Calculations on orthorhombic CuAgO (Cmcm, No. 63) with PBEsol+D3 (remark: doubtful: it includes the strain energy of another functional's geometry) yield an energy of mixing from Cu2O and Ag2O in the Cmcm structure of -166.2 meV/atom.